Computed values

When the (010) surface of orthorhombic In4Al2S9 [No. 36] (against: water) is calculated with HSE06, as a correction to r2SCAN+rVV10, the ionisation energy by HSE06 is 7.28 eV and the electron affinity by HSE06 is 4.61 eV.
When tetragonal Ag8PbMg25In6Te40 [No. 81] is calculated with r2SCAN+rVV10, the shear modulus is 12 GPa and the Young's modulus is 34 GPa.
We ran DFT-HSE06 on cubic LaB3C3 [No. 223] and found that its calculated least direct gap is 2.51 eV.
We ran DFT-r2SCAN on the (210) surface of orthorhombic Mn2P [No. 62] and found that its work function is 4.3 eV.
We ran DFT-r2SCAN on monoclinic La2CoScO6 [No. 14] and found that its bulk modulus is 180 GPa.
When triclinic CaLa5Si12ON21 [No. 1] is calculated with DFT-HSE06, the volume is 12 Å³ per atom.
When triclinic BiGaHf2Ti4O16 [No. 2] is calculated with r2SCAN+rVV10, the volume is 11 Å³ per atom.
We ran DFT-r2SCAN on Mg15Ti16OsO48 [R3] and found that its magnetic moment is 0.0 μB per atom.
When the (110) surface of monoclinic Ba2RhPd [No. 8] is calculated with DFT-r2SCAN, the surface energy is 0.5 J/m².
We ran DFT-r2SCAN on Zr16Au17In15 [Fmm2] and found that its volume is 23 Å³ per atom.
We ran r2SCAN, at 300 K with vibrations on trigonal HfTa2Co2CuInSn2 [No. 156] and found that its volume at 300 K with vibrations by r2SCAN is 18.09 Å³ per atom.
We ran DFT-r2SCAN on monoclinic W2N3 [No. 8] and found that its shear modulus is 197 GPa and its Young's modulus is 481 GPa.
When the (02-21) surface of trigonal LiNi2Ge2 [No. 164] (ISPIN = 1) is calculated with DFT-r2SCAN, the surface energy is 1.1 J/m².
When orthorhombic Sc2Ti11Mo8Pt3B24 [No. 47] is calculated with DFT-r2SCAN, the magnetic moment is 0.0 μB per atom.
When hexagonal SnGe4Si3 [No. 186] is calculated with the study of doping limits (r2SCAN+rVV10, against HSE06's band edges), the p-type doping limit above the valence-band top is -1.61 eV and the n-type doping limit below the conduction-band bottom is -0.70 eV.
When hexagonal MgPtO2(OH)2 [No. 176] is calculated with a learned potential, on slabs that it relaxed and DFT didn't, the mean surface energy of the equilibrium shape, from slabs that a learned potential relaxed and DFT didn't is 0.58 J/m², the share of the equilibrium shape on its main form of face, from slabs that a learned potential relaxed and DFT didn't is 77 %, the flatness of the equilibrium shape, from slabs that a learned potential relaxed and DFT didn't is 1, the elongation of the equilibrium shape, from slabs that a learned potential relaxed and DFT didn't is 2.86 and the sphericity of the equilibrium shape, from slabs that a learned potential relaxed and DFT didn't is 0.81.